Calculated properties

Q: What does r2SCAN on HSE06 geometries give for Sc on Ga's site next to a vacancy of Ga in wurtzite GaN (space group P63mc) (charge 0, spin 3/2, about Cs symmetry, nucleus: Ga with 4 N at 1.92 to 1.95 Å, 1.92 Å from the atom with the most spin, mean of 2 alike)?
A: The ⁶⁹Ga quadrupolar coupling constant C_Q is 9.88 MHz and the ∫(ρ↑ − ρ↓) dV over the atom's Voronoi cell is -0.006 electrons.

Q: What does HSE06 give for interstitial H in 2H-WS2 (space group P63/mmc) (net spin 0 μB at charge +1 and 1 μB at charge 0, in a metastable form at charge +1) (remark: such values missed their lab check)?
A: The ΔE_rel at q = +1, initial geometry q = 0 is 0.70 eV.

Task: estimate the RPBE on rescaled r2SCAN geometries result for a free-standing 1.56 nm diameter [2-1-10] nanowire of TaN (space group P-6m2) (52 atoms per repeat, as Ta26N26).
Answer: density of states at the Fermi level 0.319 states/(eV atom)

Q: What does r2SCAN give for diffusive transport of ruthenium along the Σ3[1-10](112) symmetric tilt GB in copper (fcc) (remark: this method missed its lab check; may depend on the cell's width)?
A: The minimum activation energy over directions, referenced to bulk diffusion is -0.92 eV and the lowest grain-boundary diffusion activation energy relative to bulk, including the segregation energy is -1.00 eV.

Task: estimate the optB88-vdW on rev-vdW-DF2 geometries result for an ordered monolayer of the alcohol C18H38O (R-OH → RO* + ½ H2, R = octadecyl) on Co(0001) (clean surface) (2-molecule cell, 5.44 molecules/nm²) (remark: this kind of calculation missed its lab check; such changes were mostly too negative; noisy by about 0.05 eV).
Answer: ΔΦ -1.99 eV

Q: What does r2SCAN+rVV10//rev-vdW-DF2 give for the reaction SiH3Cl* → SiH2Cl* + H* on Si-terminated TaSi2(10-12) precovered with 3.9 N(CH3)2 per nm² (1.53 nm² of surface per periodic cell) (remark: the same calculation in rev-vdW-DF2 missed its lab check on clean surfaces' barriers; the saddle has no imaginary mode on a rigid slab; the layer rearranges into a higher form than its reference, and a lower one may exist; it binds differently on the clean surface)?
A: The transition-state destabilisation relative to the clean surface, both energies referenced to the gas (positive = less stable) is 0.84 eV.

Task: estimate the r2SCAN+rVV10 result for a parallel bilayer of CdI2-type ZnBr2 on ZrS2 in AbC AbC stacking (stacking written from the bottom layer up, anion sites capitalized, lattice mismatch fully accommodated by strain) (remark: not checked against measurements).
Answer: vdW gap d_vdW (atomic plane to atomic plane) 3.147 Å, ΔV (top vacuum − bottom vacuum) 85.7 mV, ω_shear (rigid layers) 16.5 1/cm, layer-breathing mode (LBM) frequency for rigid layers 33.7 1/cm and net number of electrons transferred per unit area from the lower layer to the upper layer -2.30 ×10¹² cm⁻²

Q: What does binary-encounter-Bethe (BEB) theory on Hartree-Fock orbitals with an ωB97M-V threshold give for gaseous SnCl2(OEt) (name: dichloro(ethoxo)tin) (remark: this method missed its lab check)?
A: The maximum total ionisation cross section by electron impact is 15.9 Å².

Q: What does HSE06 give for W_Ga near the a-Al2O3/a-InGaZnO4 interface (within a-InGaZnO4, 0.6 Å beyond interface 2, first shell of 5 O) (remark: one site in one model; one charge is only metastable; the glass itself may hold the carrier; not converged with the cell's size; an unsure charge correction; includes rebonding)?
A: The ΔQ (+2/0) is 17.7 amu^½ Å.

Q: What does r2SCAN+rVV10//rev-vdW-DF2 give for SiF2(CH3)2 on Pt(111) (remark: the same calculation in rev-vdW-DF2 missed its lab check on binding energies)?
A: The harmonic-oscillator adsorption free energy at 10 Pa, 200 °C is 0.60 eV, the harmonic-oscillator adsorption free energy at 10 Pa, 300 °C is 0.83 eV and the harmonic-oscillator adsorption free energy at 10 Pa, 400 °C is 1.05 eV.

Q: What does HSE06 on r2SCAN geometries give for an O atom (neighbours Zn at 1.91 Å (which has 4 O), In at 2.11 Å (5 O), In at 2.14 Å (5 O); 2.6 Å from the defect) at an O vacancy holding two H (charge 0; as two H on metals; the missing O was bonded to 4 Zn; nearest metals Zn at 1.7 Å, Zn at 2.0 Å, Zn at 2.1 Å, Zn at 2.6 Å and In at 3.1 Å) in amorphous oxide of In and Zn in the atomic ratio 1:5 (remark: such values missed their lab check; a learned potential made the glass)?
A: The ¹⁷O C_Q is 3.72 MHz and the asymmetry η_Q of the quadrupole coupling tensor is 0.53.

Task: estimate the DD-PBE0 on HSE06 geometries result for Sc on Hf's site next to Zr on Hf's site in monoclinic HfO2 (space group P21/c) (charge +1, spin 1, about C1 symmetry, nucleus: O with 1 Sc at 2.16 Å and 2 Hf at 2.16 to 2.23 Å, with the most spin).
Answer: ¹⁷O Fermi contact term -21.1 MHz, ¹⁷O anisotropic HFCC A_aniso (A∥ = A_iso + 2A_aniso) -59.8 MHz, ¹⁷O quadrupole coupling constant -14.2 MHz and ∫(ρ↑ − ρ↓) dV over the atom's Voronoi cell 0.803 electrons

Q: What does CCSD(T)//ωB97X-D3(BJ) give for CrO2Cl2 + CH3OH → CrO2(CH3O)Cl + HCl (gas-phase protonolysis) (remark: the same calculation in ωB97M-V missed its lab check on activation energies; its basis overbinds saddles with such heavy atoms, so the barrier is probably too low)?
A: The enthalpy of activation at 298 K (singlet pathway, from separated reactants) is 52.6 kJ mol⁻¹.

Q: What does r2SCAN give for an O atom (neighbours Ga at 1.88 Å (which has 4 O), Ga at 1.94 Å (4 O), In at 2.23 Å (6 O), In at 2.31 Å (6 O)) in amorphous oxide of In and Ga in the atomic ratio 1:2 (melt-quench model no. 3, without defects) (remark: not checked against measurements; a learned potential made the glass)?
A: The O 1s binding energy shift without final-state effects, relative to the O average in the defect-free film is 0.70 eV.

Q: What does r2SCAN ΔSCF give for an O atom (neighbours In at 2.15 Å (which has 6 O), In at 2.16 Å (5 O), In at 2.19 Å (5 O), In at 2.33 Å (4 O); 2.47 Å from the defect) at an O vacancy holding two H (charge 0; as two H on metals; the missing O was bonded to 4 In; nearest metals In at 2.0 Å, In at 2.2 Å, In at 2.3 Å, In at 2.4 Å and In at 3.3 Å) in am-In2O3 (remark: not checked against measurements; a learned potential made the glass)?
A: The O 1s core-level shift (CLS) from the mean O binding energy in the pristine film is 0.00 eV.

Q: What does LAK on r2SCAN geometries give for a Zn atom (bonded to 5 O; to 4 O without the defect; 3.01 Å from the defect) at an O vacancy (charge +2; the missing O was bonded to 2 In and 2 Zn; nearest metals Zn at 1.9 Å, In at 1.9 Å, Zn at 2.0 Å, In at 2.5 Å and Zn at 3.0 Å) in amorphous In-Zn oxide (In:Zn = 1:2) (remark: such values missed their lab check; a learned potential made the glass)?
A: The zinc-67 quadrupolar coupling C_Q is 17.0 MHz.